DFT results

Fe2 O3 (I4_1/amd)
functional: r²SCAN+U
formation energy: -1.65 eV per atom
observed: Fe2 O3 (haematite, R-3c): formation enthalpy = -824.2 kJ/mol (298.15 K)

S3 Y2 (Fddd)
functional: r²SCAN+rVV10
formation energy: -2.40 eV per atom
observed: S3 Y2 (P21/m): formation enthalpy = -1180 kJ/mol (298 K)

Ag2 Cu1 P1 Se3 Te1 (Pmn2_1)
functional: r2SCAN
formation energy: -0.10 eV per atom

Bi2TeS2 (R3m)
functional: r²SCAN+rVV10
formation energy: -0.38 eV per atom